Computed values

We ran SevenNet-l3i5 (machine-learned potential) on ordered Ba0.75Sr0.25MnO3 (#164) (remark: not the ground state; doubtful: the cell and its end members may not have kept one structure) and found that its alloy formation enthalpy from the P63/mmc parent compounds SrMnO3 and BaMnO3 is 10.58 meV/atom.